Q: What does PBEsol give for TaNbCo6Al4 (I4/mmm)?
A: The formation energy per atom is -0.47 eV/atom.

Q: What does HSE06 give for NbIr2Pt (P4/mmm)?
A: The V/N is 14.9 Å³ per atom.

Q: What does MACE-MPA-0 (machine-learned potential) give for Sr2PdPtAs2 (Pc)?
A: The V/N is 23.9 Å³ per atom.

Task: estimate the r2SCAN result for AlGaAs2O8 (I-4m2).
Answer: formation energy per atom -1.70 eV/atom

Task: estimate the LMBJ result for CuAlO2 (copper(I) aluminate) (Pna21).
Answer: electron effective mass m* 0.66 m0

Q: What does HSE06 give for AlVO4 (F-43m)?
A: The V/N is 20.7 Å³ per atom.

Q: What does LC-ωPBE give for L21 TaFe2Al (at 16 GPa)?
A: The theoretical band gap Eg is 6.42 eV.

Q: What does rVV10 give for Ti2Au2Cu2InAl (P-4m2)?
A: The V/N is 16.5 Å³ per atom.

Q: What does rVV10 give for FrLuTe2 (P63/mmc)?
A: The V/N is 39.5 Å³ per atom.

Q: What does HSE06 give for TiNbVW (F-43m) (at 3 GPa)?
A: The average DOS within approximately ±0.2 eV of the Fermi level is 1.271 states/eV per atom and the average electron speed at the Fermi level is 4.697 10⁵ m/s.

Task: estimate the HSE06 result for 2H-YCuO2.
Answer: theoretical band gap Eg 4.01 eV
Experiment gives YCuO2 (phase not stated) an optical gap of 3.5 eV.

Q: What does PET-OMat-S (machine-learned potential) give for Al2B4As3P3 (Cm)?
A: The V/N is 15.6 Å³ per atom.